With DFT-r2SCAN, we obtain for the (001) surface of LiBeP [P4/nmm] (ending in Li over P) a tensile surface stress averaged over directions of 0.6 N/m.
Calculations on the orthorhombic LaPdAl₄ (100) surface [Cmcm] (outermost layer LaPdAl₄, subsurface LaPdAl₄) with DFT-r2SCAN yield a tensile surface stress averaged over directions of 2.0 N/m.
With DFT-r2SCAN, we obtain for the monoclinic YBiO₄ (110) surface [C2/c] (outermost layer O, subsurface Y) a tensile surface stress averaged over directions of 0.7 N/m.
With DFT-r2SCAN, we obtain for the hexagonal InTaS₂ (0001) surface [P6̄m2] (outermost layer a half-occupied layer of In, subsurface S) a tensile surface stress averaged over directions of -1.0 N/m.
With DFT-r2SCAN, we obtain for the (001) surface of Sr2ScIrO6 [C2/m] (ending in half a plane of Sc over O) a tensile surface stress averaged over directions of -0.3 N/m.
With DFT-r2SCAN, we obtain for the orthorhombic Eu₂BiS₄ (001) surface [Pnma] (outermost layer S, subsurface S and Eu) a tensile surface stress averaged over directions of 0.5 N/m.
With DFT-r2SCAN, we obtain for the orthorhombic Sr₂Bi₂O₇ (001) surface [Imma] (outermost layer a half-occupied layer of O, subsurface a half-occupied layer of Sr₂Bi₂, a half-occupied layer of O and O) a tensile surface stress averaged over directions of 0.1 N/m.
Calculations on the orthorhombic SrPtAl₂ (001) surface [Cmcm] (outermost layer Al, subsurface SrPt) with DFT-r2SCAN yield a tensile surface stress averaged over directions of 0.0 N/m.
Calculations on the monoclinic LaNiGa (001) surface [P2₁/c] (outermost layer Ni, subsurface LaGa) with DFT-r2SCAN yield a tensile surface stress averaged over directions of 0.6 N/m.
Calculations on the hexagonal ZrIr₃B₄ (0001) surface [P6₃/m] (outermost layer a half-occupied layer of B, subsurface ZrIr₃B₃) with DFT-r2SCAN yield a tensile surface stress averaged over directions of 3.5 N/m.
Calculations on the rhombohedral Rb₂PbCr₂O₈ (011̄2) surface [R3̄m] (outermost layer Rb, subsurface O and O) with DFT-r2SCAN yield a tensile surface stress averaged over directions of -0.2 N/m.
Calculations on the L21 Ni₂TiIn (110) surface (outermost layer Ni₂TiIn, subsurface Ni₂TiIn) with DFT-r2SCAN yield a tensile surface stress averaged over directions of 2.8 N/m.
Calculations on the (10-11) surface of Sr3Mg2Cu2Sb4 [P-3m1] (ending in Cu over Sb, Sr, Mg and Sb) with r²SCAN+rVV10 yield a tensile surface stress averaged over directions of 0.1 N/m.
Calculations on the (103) surface of SrZn2Ge2 [I4/mmm] (ending in Zn over Ge) with DFT-r2SCAN yield a tensile surface stress averaged over directions of 2.0 N/m.
Calculations on the tetragonal Sc₂Rh₄InAl (001) surface [P4/mmm] (outermost layer a half-occupied layer of ScIn, subsurface 2 Rh) with DFT-r2SCAN yield a tensile surface stress averaged over directions of 2.9 N/m.
Calculations on the monoclinic CoNi₅ (100) surface [C2/m] (outermost layer 2 Ni, subsurface CoNi) with DFT-r2SCAN yield a tensile surface stress averaged over directions of 1.6 N/m.
Calculations on a (110)-oriented surface of tetragonal dysprosium chromate(V) (DyCrO₄) [I4₁/amd] (outermost layer 2 O, subsurface DyCr) with DFT-r2SCAN yield a tensile surface stress averaged over directions of 1.4 N/m.
Calculations on the hexagonal BaAuP (0001) surface [P6₃/mmc] (outermost layer a half-occupied layer of Ba, subsurface AuP) with r²SCAN+rVV10 yield a tensile surface stress averaged over directions of 0.7 N/m.
With DFT-r2SCAN, we obtain for the cubic ZrCo₄Zn (100) surface [F4̄3m] (outermost layer a half-occupied layer of Zn, subsurface 2 Co) a tensile surface stress averaged over directions of 2.3 N/m.
With DFT-r2SCAN, we obtain for the (010) surface of Nb3AlC [Cmcm] (ending in Al over 2 Nb) a tensile surface stress averaged over directions of 1.5 N/m.
With DFT-r2SCAN, we obtain for the hexagonal PtZn₂Ga (0001) surface [P6₃/mmc] (outermost layer Zn, subsurface PtGa) a tensile surface stress averaged over directions of 1.1 N/m.
With DFT-r2SCAN, we obtain for the orthorhombic Ba₂AgSi₃ (010) surface [Fddd] (outermost layer a half-occupied layer of Ba, subsurface AgSi₂) a tensile surface stress averaged over directions of -0.1 N/m.
With r²SCAN+rVV10, we obtain for a (001)-oriented surface of monoclinic rubidium tetraiodozincate (Rb₂ZnI₄) [P2₁/m] (outermost layer Rb, subsurface I) a tensile surface stress averaged over directions of -0.2 N/m.
With DFT-r2SCAN, we obtain for the (001) surface of Mo3NiB3 [Cmcm] (ending in half a plane of Ni over MoB) a tensile surface stress averaged over directions of 3.8 N/m.
Calculations on the (101) surface of La2C2Cl [C2/c] (ending in La over C2Cl) with DFT-r2SCAN yield a tensile surface stress averaged over directions of 0.9 N/m.
Calculations on the orthorhombic Ba₂SrPt (010) surface [Pnna] (outermost layer a half-occupied layer of Sr, subsurface Ba) with DFT-r2SCAN yield a tensile surface stress averaged over directions of 0.1 N/m.
Calculations on the (100) surface of BaCrF4 [I4/mcm] (ending in 2 F over BaCr) with r²SCAN+U yield a tensile surface stress averaged over directions of 0.1 N/m.
With DFT-r2SCAN, we obtain for the (10-1) surface of Sr2CaReO6 [P21/c] (ending in O over O) a tensile surface stress averaged over directions of 0.5 N/m.
Calculations on the orthorhombic LiSrSb (101) surface [Pnma] (outermost layer Li, subsurface Sb) with r²SCAN+rVV10 yield a tensile surface stress averaged over directions of 0.0 N/m.
Calculations on the (100) surface of Sc8Ru2Ga [Imm2] (ending in Sc8Ru2Ga over Sc8Ru2Ga) with DFT-r2SCAN yield a tensile surface stress averaged over directions of 0.9 N/m.
Calculations on the tetragonal Pd₅HgSe (101) surface [P4/mmm] (outermost layer a half-occupied layer of Pd, subsurface Pd and Pd) with DFT-r2SCAN yield a tensile surface stress averaged over directions of 0.1 N/m.
Calculations on the tetragonal Nb₂AuSn (101) surface [I4/mmm] (outermost layer a half-occupied layer of Sn, subsurface Nb) with DFT-r2SCAN yield a tensile surface stress averaged over directions of 1.9 N/m.